Calculated properties

At the optB88-vdW//rev-vdW-DF2 level, the reaction CHC(C)O* → CCO* + CH* on Al/Ru-terminated RuAl(110) (remark: the same calculation in rev-vdW-DF2 missed its lab check) shows a forward activation barrier from the adsorbed reactant of 0.14 eV.
According to r²SCAN+rVV10//rev-vdW-DF2, the surface reaction CH3OH* → CH2OH* + H* over Ru(0001) in the presence of 2.5 adsorbed acac groups per nm² (1.59 nm² cell, acac: acetylacetonate) (remark: the same calculation in rev-vdW-DF2 missed its lab check on clean surfaces' barriers; the barrier may be too high, as the path starts above the reactants' lowest state) has a forward activation barrier from the adsorbed reactant of 1.29 eV, an activation barrier for the back reaction starting from separately adsorbed products of 1.27 eV and an ETS − E(gas-phase reactant) of 0.28 eV.
At the RPBE//rev-vdW-DF2 level, H atom transfer from adsorbed CH3CHCH2 to the Al-terminated NiAl(100) surface, leaving CH2CHCH2* shows a forward activation barrier from the adsorbed reactant of 1.06 eV and an ETS − E(gas-phase reactant) of 0.06 eV.
According to optB88-vdW//rev-vdW-DF2, OH* → H* + O* on Si/Ti-terminated Ti5Si3(0001) (remark: the same calculation in rev-vdW-DF2 missed its lab check; the program warned about an electronic state) has a forward activation barrier from the adsorbed reactant of 0.55 eV.
According to rev-vdW-DF2, the reaction Al(N(CH3)2)Cl2* → AlCl2* + N(CH3)2* on Al/Cu-terminated η2-CuAl(001) (axes b < c < a) (remark: this method missed its lab check) has a forward activation barrier from the adsorbed reactant of 1.22 eV and an ETS − E(gas-phase reactant) of -1.43 eV.
At the rev-vdW-DF2 level, the decomposition of Co(CH2CHCH2)(CO)3* to Co(CO)3* + CH2CHCH2* on Si-terminated CoSi2(111) with an overlayer of 16.1 Si atoms nm⁻² (in-plane cell area 1.49 nm²) (remark: this method missed its lab check on clean surfaces' barriers) shows a forward activation barrier from the adsorbed reactant of 1.21 eV and an ETS − E(gas-phase reactant) of 0.25 eV.
At the optB88-vdW//rev-vdW-DF2 level, hydrogen transfer to the surface (SiH3CH3* → SiH2CH3* + H*) on Si-terminated NiSi2(111) with an initial Si adatom density of 15.6 nm⁻² (in-plane cell area 1.15 nm²) (remark: the same calculation in rev-vdW-DF2 missed its lab check on clean surfaces' barriers) shows a forward activation barrier from the adsorbed reactant of 0.86 eV, an ETS − E(gas-phase reactant) of 0.56 eV and a difference in gas-referenced transition-state energy between the covered and clean surfaces (covered − clean) of 0.09 eV.
According to RPBE//rev-vdW-DF2, the decomposition of surface-bound SiHCl3 to surface-bound SiCl3 and hydrogen adatom on Cu(111) (remark: the reactant is unbound in this method, so this means little) has a forward activation barrier from the adsorbed reactant of 0.51 eV.